{"compound": "surface reaction CH₃C(CH)CHC(C)CH₂(ads) + O(ads) → CH₃C(C)CHC(C)CH₂(ads) + OH(ads) on Ru(101̄5)", "method": "r2SCAN+rVV10//rev-vdW-DF2", "remark": "the same calculation in rev-vdW-DF2 missed its lab check; a much lower path may exist", "activation barrier from the separately adsorbed reactants [eV]": 2.01}
{"compound": "the reaction CH3CH2OH* + O* → CH3CH2O* + OH* on Mo(110)", "method": "rev-vdW-DF2", "remark": "this method missed its lab check", "activation barrier from the separately adsorbed reactants [eV]": 0.15}
{"compound": "surface reaction CHCHC(ads) + O(ads) → CCHC(ads) + OH(ads) on Rh(111)", "method": "rev-vdW-DF2", "remark": "this method missed its lab check", "activation barrier from the separately adsorbed reactants [eV]": 1.54}